Computed values

amorphous InGaZnO<sub>4</sub>, In atom (neighbours O at 2.06, 2.08, 2.15 and 2.27 Å; nearest metal Ga at 3.08 Å; 1.99 Å from the defect) with the most spin in its sphere at an O vacancy (charge +1; the missing O was bonded to 2 In, 1 Ga and 1 Zn; nearest metals In at 2.0 Å, Zn at 2.2 Å, Ga at 2.3 Å, In at 2.8 Å and Zn at 3.2 Å)
functional: HSE06 on r2SCAN geometries
remark: a learned potential made the glass; it may ionize in a larger cell; this form is never the stable one in HSE06
s contribution to the local spin moment in the PAW sphere: 0.119 electrons
p-orbital spin population in the atom's PAW sphere: 0.068 electrons
d-projected spin population within the atomic PAW sphere: 0.007 electrons